Task: estimate the ωB97X-D3(BJ) result for gaseous Ti(NCO)(NMe2)3⁻ (doublet, anion of: tris(dimethylamido)(isocyanato)titanium).
Answer: center-to-ligand d_min(Ti–N) 1.964 Å, longest Ti–N distance from the central atom to a ligand 2.071 Å, smallest N–Ti–N bond angle 108 degrees and max. bond angle N-Ti-N 112 degrees